DFT results

Crystal	Case	Theory	Remark	Result
freestanding rutile-type TiO2 (P42/mnm) nanosheet with (110) faces and a thickness of 6 cation layers	unpassivated slab, 2×1 in-plane supercell, 1 Ca in place of Ti and 1 missing O per 38 Å², dopants in the second cation plane	one-shot HSE06 on r2SCAN+rVV10 orbitals and geometries	the same calculation in r2SCAN+rVV10 missed its lab check; includes a move of the O vacancy to the surface	segregation energy of Ca from the film's middle, negative if favorable -0.130 eV per Ca
a shorted capacitor of polar (Pca21) Hf0.5Zr0.5O2 (001) between O-ended IrO2(100) electrodes	8 cation planes thick, ordered alloy, rutile IrO2 strained to fit the film, abrupt single-domain model, polarization counted from cubic fluorite, with 1/2 N added for each outermost cation at its top interface	LDA on r2SCAN+rVV10 geometries	not checked against measurements; an electrode reconstructed; such voltages were far off in lab checks, mostly with the wrong sign	V_bi at D = 0 (top electron barrier minus bottom) 0.38 V